DFT results

Crystal, Symmetry, Functional, Result
rhombohedral La2NiMnO6, R-3, r2SCAN+U, r.m.s. amplitude of thermal vibration of O along the c-axis at T = 298 K 0.098 Å; rms vibrational amplitude of oxygen in a direction perpendicular to c at 298 K 0.086 Å
nickel chromium sulfide (NiCr2S4), "C2/m, No. 12", r2SCAN, root-mean-square displacement of nickel atoms along a at 298 K 0.087 Å; root-mean-square displacement of nickel atoms along b at 298 K 0.090 Å; r.m.s. amplitude of thermal vibration of Ni along the c-axis at T = 298 K 0.089 Å; root-mean-square displacement of chromium atoms along a at 298 K 0.076 Å; root-mean-square displacement of chromium atoms along b at 298 K 0.073 Å; r.m.s. amplitude of thermal vibration of Cr along the c-axis at T = 298 K 0.072 Å
triclinic RbNbO3, -, r2SCAN, root-mean-square displacement of oxygen atoms along a at 298 K 0.110 Å; root-mean-square displacement of oxygen atoms along b at 298 K 0.120 Å; r.m.s. amplitude of thermal vibration of O along the c-axis at T = 298 K 0.116 Å
zircon-type TbVO4, -, r2SCAN, r.m.s. amplitude of thermal vibration of Tb along the c-axis at T = 298 K 0.062 Å; rms vibrational amplitude of terbium in a direction perpendicular to c at 298 K 0.070 Å; r.m.s. amplitude of thermal vibration of V along the c-axis at T = 298 K 0.058 Å; rms vibrational amplitude of vanadium in a direction perpendicular to c at 298 K 0.070 Å; r.m.s. amplitude of thermal vibration of O along the c-axis at T = 298 K 0.085 Å; rms vibrational amplitude of oxygen in a direction perpendicular to c at 298 K 0.100 Å
ZnCoTi(PO4)3, "R3c, No. 161", r2SCAN+U, r.m.s. amplitude of thermal vibration of Zn along the c-axis at T = 298 K 0.074 Å; rms vibrational amplitude of zinc in a direction perpendicular to c at 298 K 0.129 Å; r.m.s. amplitude of thermal vibration of Co along the c-axis at T = 298 K 0.069 Å; rms vibrational amplitude of cobalt in a direction perpendicular to c at 298 K 0.082 Å; r.m.s. amplitude of thermal vibration of Ti along the c-axis at T = 298 K 0.065 Å; rms vibrational amplitude of titanium in a direction perpendicular to c at 298 K 0.073 Å
barium thulium indium selenide (Ba2TmInSe5), "Cmc21, No. 36", r2SCAN+rVV10, root-mean-square displacement of indium atoms along a at 298 K 0.103 Å; root-mean-square displacement of indium atoms along b at 298 K 0.126 Å; r.m.s. amplitude of thermal vibration of In along the c-axis at T = 298 K 0.114 Å; root-mean-square displacement of selenium atoms along a at 298 K 0.100 Å; root-mean-square displacement of selenium atoms along b at 298 K 0.107 Å; r.m.s. amplitude of thermal vibration of Se along the c-axis at T = 298 K 0.107 Å
zirconium sulfide (ZrS3), "P21/m, No. 11", r2SCAN+rVV10, root-mean-square displacement of zirconium atoms along a at 298 K 0.083 Å; root-mean-square displacement of zirconium atoms along b at 298 K 0.066 Å; r.m.s. amplitude of thermal vibration of Zr along the c-axis at T = 298 K 0.086 Å; root-mean-square displacement of sulfur atoms along a at 298 K 0.094 Å; root-mean-square displacement of sulfur atoms along b at 298 K 0.094 Å; r.m.s. amplitude of thermal vibration of S along the c-axis at T = 298 K 0.101 Å
zinc scandium gallium oxide (ZnScGaO4), "Imma, No. 74", r2SCAN, root-mean-square displacement of zinc atoms along a at 298 K 0.069 Å; root-mean-square displacement of zinc atoms along b at 298 K 0.081 Å; r.m.s. amplitude of thermal vibration of Zn along the c-axis at T = 298 K 0.074 Å; root-mean-square displacement of scandium atoms along a at 298 K 0.073 Å; root-mean-square displacement of scandium atoms along b at 298 K 0.061 Å; r.m.s. amplitude of thermal vibration of Sc along the c-axis at T = 298 K 0.071 Å
BaSiO3, C2/c, r2SCAN, root-mean-square displacement of barium atoms along a at 298 K 0.089 Å; root-mean-square displacement of barium atoms along b at 298 K 0.089 Å; r.m.s. amplitude of thermal vibration of Ba along the c-axis at T = 298 K 0.086 Å; root-mean-square displacement of silicon atoms along a at 298 K 0.080 Å; root-mean-square displacement of silicon atoms along b at 298 K 0.080 Å; r.m.s. amplitude of thermal vibration of Si along the c-axis at T = 298 K 0.075 Å
YBS3, "P21/c, No. 14", r2SCAN, root-mean-square displacement of yttrium atoms along a at 298 K 0.098 Å; root-mean-square displacement of yttrium atoms along b at 298 K 0.090 Å; r.m.s. amplitude of thermal vibration of Y along the c-axis at T = 298 K 0.092 Å; root-mean-square displacement of boron atoms along a at 298 K 0.095 Å; root-mean-square displacement of boron atoms along b at 298 K 0.092 Å; r.m.s. amplitude of thermal vibration of B along the c-axis at T = 298 K 0.094 Å
europium zirconium sulfide (EuZrS3), "Pnma, No. 62", r2SCAN, root-mean-square displacement of europium atoms along a at 298 K 0.092 Å; root-mean-square displacement of europium atoms along b at 298 K 0.119 Å; r.m.s. amplitude of thermal vibration of Eu along the c-axis at T = 298 K 0.117 Å; root-mean-square displacement of zirconium atoms along a at 298 K 0.082 Å; root-mean-square displacement of zirconium atoms along b at 298 K 0.083 Å; r.m.s. amplitude of thermal vibration of Zr along the c-axis at T = 298 K 0.089 Å
calcium selenide (CaSe2), "I4/mcm, No. 140", r2SCAN, r.m.s. amplitude of thermal vibration of Ca along the c-axis at T = 298 K 0.098 Å; rms vibrational amplitude of calcium in a direction perpendicular to c at 298 K 0.109 Å; r.m.s. amplitude of thermal vibration of Se along the c-axis at T = 298 K 0.105 Å; rms vibrational amplitude of selenium in a direction perpendicular to c at 298 K 0.099 Å
iron ruthenium phosphide (FeRuP4), "P2/m, No. 10", r2SCAN, root-mean-square displacement of iron atoms along a at 298 K 0.050 Å; root-mean-square displacement of iron atoms along b at 298 K 0.050 Å; r.m.s. amplitude of thermal vibration of Fe along the c-axis at T = 298 K 0.048 Å; root-mean-square displacement of ruthenium atoms along a at 298 K 0.048 Å; root-mean-square displacement of ruthenium atoms along b at 298 K 0.043 Å; r.m.s. amplitude of thermal vibration of Ru along the c-axis at T = 298 K 0.047 Å
potassium nickel arsenide (K2NiAs2), "Cmcm, No. 63", r2SCAN+rVV10, root-mean-square displacement of potassium atoms along a at 298 K 0.153 Å; root-mean-square displacement of potassium atoms along b at 298 K 0.163 Å; r.m.s. amplitude of thermal vibration of K along the c-axis at T = 298 K 0.141 Å; root-mean-square displacement of nickel atoms along a at 298 K 0.157 Å; root-mean-square displacement of nickel atoms along b at 298 K 0.114 Å; r.m.s. amplitude of thermal vibration of Ni along the c-axis at T = 298 K 0.107 Å
copper zinc aluminum sulfide (CuZn2AlS4), "I-42m, No. 121", r2SCAN, r.m.s. amplitude of thermal vibration of Cu along the c-axis at T = 298 K 0.118 Å; rms vibrational amplitude of copper in a direction perpendicular to c at 298 K 0.119 Å; r.m.s. amplitude of thermal vibration of Zn along the c-axis at T = 298 K 0.101 Å; rms vibrational amplitude of zinc in a direction perpendicular to c at 298 K 0.101 Å; r.m.s. amplitude of thermal vibration of Al along the c-axis at T = 298 K 0.085 Å; rms vibrational amplitude of aluminum in a direction perpendicular to c at 298 K 0.089 Å
strontium nickel platinum oxide (Sr3NiPtO6), "R-3c, No. 167", r2SCAN+U, r.m.s. amplitude of thermal vibration of O along the c-axis at T = 298 K 0.085 Å; rms vibrational amplitude of oxygen in a direction perpendicular to c at 298 K 0.084 Å
Ag6SnTe4, Fmm2, r2SCAN+rVV10, root-mean-square displacement of tellurium atoms along a at 298 K 0.154 Å; root-mean-square displacement of tellurium atoms along b at 298 K 0.151 Å; r.m.s. amplitude of thermal vibration of Te along the c-axis at T = 298 K 0.127 Å
brownmillerite-type Sr2MnGaO5, -, r2SCAN+U, root-mean-square displacement of gallium atoms along a at 298 K 0.065 Å; root-mean-square displacement of gallium atoms along b at 298 K 0.075 Å; r.m.s. amplitude of thermal vibration of Ga along the c-axis at T = 298 K 0.074 Å; root-mean-square displacement of oxygen atoms along a at 298 K 0.089 Å; root-mean-square displacement of oxygen atoms along b at 298 K 0.088 Å; r.m.s. amplitude of thermal vibration of O along the c-axis at T = 298 K 0.086 Å
MgFe3Cr8O16, P-4m2, r2SCAN+U, r.m.s. amplitude of thermal vibration of Mg along the c-axis at T = 298 K 0.068 Å; rms vibrational amplitude of magnesium in a direction perpendicular to c at 298 K 0.070 Å; r.m.s. amplitude of thermal vibration of Fe along the c-axis at T = 298 K 0.066 Å; rms vibrational amplitude of iron in a direction perpendicular to c at 298 K 0.085 Å; r.m.s. amplitude of thermal vibration of Cr along the c-axis at T = 298 K 0.058 Å; rms vibrational amplitude of chromium in a direction perpendicular to c at 298 K 0.058 Å
Sr2P2TeO9, "P-1, No. 2", r2SCAN, root-mean-square displacement of tellurium atoms along a at 298 K 0.076 Å; root-mean-square displacement of tellurium atoms along b at 298 K 0.079 Å; r.m.s. amplitude of thermal vibration of Te along the c-axis at T = 298 K 0.080 Å; root-mean-square displacement of oxygen atoms along a at 298 K 0.108 Å; root-mean-square displacement of oxygen atoms along b at 298 K 0.107 Å; r.m.s. amplitude of thermal vibration of O along the c-axis at T = 298 K 0.107 Å
intermetallic Sc2MgGa2, "P4/mbm, No. 127", r2SCAN, r.m.s. amplitude of thermal vibration of Sc along the c-axis at T = 298 K 0.083 Å; rms vibrational amplitude of scandium in a direction perpendicular to c at 298 K 0.093 Å; r.m.s. amplitude of thermal vibration of Mg along the c-axis at T = 298 K 0.130 Å; rms vibrational amplitude of magnesium in a direction perpendicular to c at 298 K 0.086 Å; r.m.s. amplitude of thermal vibration of Ga along the c-axis at T = 298 K 0.093 Å; rms vibrational amplitude of gallium in a direction perpendicular to c at 298 K 0.081 Å
Sr2MnAsO6, "I4/m, No. 87", r2SCAN+U, r.m.s. amplitude of thermal vibration of O along the c-axis at T = 298 K 0.089 Å; rms vibrational amplitude of oxygen in a direction perpendicular to c at 298 K 0.080 Å
Sr2Fe3O3Se2, "Pbam, No. 55", r2SCAN, root-mean-square displacement of oxygen atoms along a at 298 K 0.093 Å; root-mean-square displacement of oxygen atoms along b at 298 K 0.109 Å; r.m.s. amplitude of thermal vibration of O along the c-axis at T = 298 K 0.081 Å; root-mean-square displacement of selenium atoms along a at 298 K 0.090 Å; root-mean-square displacement of selenium atoms along b at 298 K 0.087 Å; r.m.s. amplitude of thermal vibration of Se along the c-axis at T = 298 K 0.080 Å
aluminum tin oxide (AlSnO3), "P-31m, No. 162", r2SCAN, r.m.s. amplitude of thermal vibration of Al along the c-axis at T = 298 K 0.080 Å; rms vibrational amplitude of aluminum in a direction perpendicular to c at 298 K 0.062 Å; r.m.s. amplitude of thermal vibration of Sn along the c-axis at T = 298 K 0.063 Å; rms vibrational amplitude of tin in a direction perpendicular to c at 298 K 0.068 Å; r.m.s. amplitude of thermal vibration of O along the c-axis at T = 298 K 0.090 Å; rms vibrational amplitude of oxygen in a direction perpendicular to c at 298 K 0.073 Å